DFT results

Cl substituting for Ni at the (110) twin boundary in MnP-type NiSi, 1.47 solute atoms per nm² by PBEsol (remark: not checked against measurements) -> segregation energy from the same sort of site in bulk NiSi (negative if bound) (most stable site) -1.14 eV